Computed values

At the RPBE + transition-state theory with a kT/h prefactor level, a Ge dangling bond (backed by two Ge and one O) near the interface of GeO2 on Ge(001) (0.9 Å into the Ge from interface 1, total charge 0, reaction: Ge-H → bare Ge + H in a nearby bond) (remark: one path at one site in one model; more than one step, with one saddle converged; not checked against measurements) shows a log₁₀ of the forward reaction rate (s⁻¹) including zero-point energy at 125 °C of -6.6, a log₁₀ of the forward reaction rate (s⁻¹) including zero-point energy at 400 °C of 1.6, a zero-point-corrected log10 of the reverse reaction rate in s⁻¹ at 125 °C of 6.1 and a zero-point-corrected log10 of the reverse reaction rate in s⁻¹ at 400 °C of 9.1.
At the RPBE ΔSCF on r2SCAN+rVV10 geometries level, an O atom (bonded to H and C; donating an H bond to O) of gaseous trifluoroacetylacetone (enol) (Htfac) (isolated molecule) shows an O 1s BE (vs. E_vac, one-point calibration to experiment) of 539.43 eV and a ΔBE(O 1s) vs. gas-phase H2O (reference O bonded to 2 H) of -0.47 eV.
At the DFT-r2SCAN level, an In atom (bonded to 5 O; 2.57 Å from the defect) at interstitial H (charge +1; as a hydroxyl; nearest metals Zn at 2.3 Å, Zn at 2.3 Å, In at 2.6 Å, In at 2.9 Å and In at 3.0 Å) in amorphous multicomponent oxide with In, Ga and Zn cations in a mole ratio of 3:1:2 (remark: not checked against measurements; a learned potential made the glass; without the cell's charged background, about 0.2 eV higher per unit of positive charge; with the core hole its sign may differ) shows an initial-state chemical shift of the In 1s binding energy from its mean in the defect-free film of 0.23 eV and an In 1s BE shift (initial state only, same atom, defective minus pristine) of 0.25 eV.
According to LAK on r2SCAN geometries, an O atom (bonded to 2 In and 2 Ga; 2.93 Å from the defect) at an O vacancy holding one H (charge +1; as H on metal; the missing O was bonded to 2 Ga and 1 Zn; nearest metals Ga at 1.8 Å, Zn at 2.0 Å, Ga at 2.8 Å, Zn at 3.2 Å and In at 3.3 Å) in InGaZnO4 in the amorphous phase (remark: such values missed their lab check; a learned potential made the glass) has an electric quadrupole coupling constant C_Q of the O-17 nucleus of 4.74 MHz.
According to binary-encounter-Bethe (BEB) theory on Hartree-Fock orbitals with an ωB97M-V threshold, gaseous MoEtCl4 (name: tetrachloro(ethyl)molybdenum) (remark: not checked against measurements; Hartree-Fock's electronic state may differ from DFT's) has a total cross section for ionization by electron impact at 10 eV of 0.167 Å², a total cross section for ionization by electron impact at 12 eV of 0.514 Å², a total cross section for ionization by electron impact at 15 eV of 2.51 Å², a total cross section for ionization by electron impact at 20 eV of 7.50 Å², a total cross section for ionization by electron impact at 30 eV of 14.5 Å² and a total cross section for ionization by electron impact at 50 eV of 20.2 Å².
At the RPBE//rev-vdW-DF2 level, RhCl(CO)2_ads on rhodium (211) (remark: the same calculation in rev-vdW-DF2 missed its lab check; some starts fell apart, so it may be short-lived) shows an energy of adsorption (negative = exothermic) of -2.63 eV and a ΔE_form, energy zero set by solid Rh and CH4, H2O, HCl and H2 gases of 2.00 eV.
At the ωB97M-V//ωB97X-D3(BJ) level, the gas-phase protolysis HfF4 + HCOOH → Hf(HCOO)F3 + HF shows an Eckart transmission coefficient for the highest-energy transition state at 100 °C of 1, an Eckart transmission coefficient for the highest-energy transition state at 200 °C of 1, an Eckart transmission coefficient for the highest-energy transition state at 300 °C of 1 and an Eckart transmission coefficient for the highest-energy transition state at 400 °C of 1.
At the PBEsol at r2SCAN's lattice level, Mg on Zr's site next to interstitial H in monoclinic ZrO2 in P21/c (charge -1, C1 symmetry) shows a H–O bond length at the defect of 1.015 angstrom and a H···O distance from the defect H atom to the nearest acceptor it points toward of 1.67 angstrom.
At the DFT-r2SCAN level, an O atom (bonded to 2 In and 2 Zn at 1.96 to 2.23 Å) in amorphous multicomponent oxide with In, Ga and Zn cations in a mole ratio of 2:2:1 (defect-free quenched configuration #5) (remark: such values missed their lab check; a learned potential made the glass) shows an electric quadrupole coupling constant C_Q of the O-17 nucleus of -1.98 MHz and a quadrupolar asymmetry parameter ηQ of 0.69.
According to DFT (LDA), Co at the Σ9 (221)[1-10] symmetric tilt grain boundary in fcc Cu (Cu-site substitution, solute areal density 2.61 nm⁻²) (remark: the solute's site lies off the boundary plane) has a local magnetic moment on the Co solute of 0.83 μ_B.
According to PBE0-D3(BJ)//ωB97X-D3(BJ), the gas-phase dissociation TaCl2Br2 → TaCl2Br + Br (remark: not checked against measurements; a ground state's spin is unsure) has a 0 K bond dissociation energy of 3.82 eV.
At the transition-state theory on r2SCAN+rVV10 level, the reaction CoCp(CO)2 → Co(C5H5)(CO)* + CO* (CoCp(CO)2 = dicarbonyl(cyclopentadienyl)cobalt) at a full inhibitor layer of acetylacetone (enol) (bound by Hacac → C5H7O2* + ½ H2; 2.5 per nm²), less one molecule per cell, on bare Ru(0001) (1.57 nm² cell, gas at 10 Pa) (remark: not checked against measurements; from a constrained structure, not a true saddle; with estimated vibrations) shows a log10 of the back-reaction rate constant in s⁻¹ at 250 °C of 7.6 and a decadic logarithm of the reaction probability per incident molecule at 250 °C of 0.0.
According to ωB97M-V//r2SCAN+rVV10, the reaction O-Hf(NEt2)3* → O-HfH(NEt2)2* + EtN=CHMe (β-hydride elimination; following O-H* + Hf(NEt2)4 → O-Hf(NEt2)3* + HNEt2; the grafted Hf is bonded to one O and one OH of the surface) on α-cristobalite SiO2(101) with 4.9 single silanols per nm² (1.63 nm² cell) (remark: not checked against measurements; other bonds change too) has an Eb,rev referenced to the adsorbed products of 0.33 eV.
According to scalar-relativistic CCSD(T), an isolated neutral N–Ar atom pair (lowest electronic state found, relative to the separated-atom limit) (remark: not checked against measurements) has an interatomic potential energy U(r) at r = 0.35 Å of 861.2 eV, an interatomic potential energy U(r) at r = 0.4 Å of 620.7 eV, an interatomic potential energy U(r) at r = 0.45 Å of 464.4 eV, an interatomic potential energy U(r) at r = 0.5 Å of 358.2 eV, an interatomic potential energy U(r) at r = 0.6 Å of 220.5 eV and an interatomic potential energy U(r) at r = 0.7 Å of 130.2 eV.
At the B2GP-PLYP-D3(BJ)//ωB97X-D3(BJ) level, the gas-phase dissociative ionization e⁻ + Ga(MeCp)Me → Ga(MeCp) + CH3⁺ + 2 e⁻ (remark: not checked against measurements) shows a thermochemical threshold at 0 K of 10.04 eV.
According to HSE06 on r2SCAN+rVV10 geometries, polar o-Hf0.5Zr0.5O2 with 6.25% of the cations replaced by Gd and 1.56% of the O sites left vacant as compensation ((111)-oriented film at -3% epitaxial strain, biaxial, one Hf15Zr15Gd2O63 special quasirandom structure, uniform switching through the Pbcm phase, oxygen ions passing through the cation planes) (remark: not checked against measurements) has a transition-state energy for polarization switching, relative to the initial polar state of 137.4 meV per formula unit.